Computed values

- Ge₂MoCrTe₆, isolated sheet: PBE (remark: doubtful) work function φ 4.19 eV
- Zr₂VWSe₈, isolated sheet, on the lattice of Zr2VWS8: r2SCAN work function φ 5.22 eV
- AlVSe₄, isolated sheet, +0.75% biaxial strain in its plane: PBEsol work function φ 5.53 eV
- WSn₃S₇Se, isolated sheet: AM05 (remark: doubtful) work function φ 5.64 eV
- PbGeCTe, isolated sheet, +1% biaxial strain in its plane: PBE (remark: doubtful) work function φ 3.26 eV
- TiSnSe₂Te₂, isolated sheet: r2SCAN (remark: doubtful) work function φ 5.53 eV
- CdSiS₃, isolated sheet: rev-vdW-DF2 (remark: doubtful) work function φ 5.17 eV
- Ta2SnS6, sheet: LDA work function φ 5.77 eV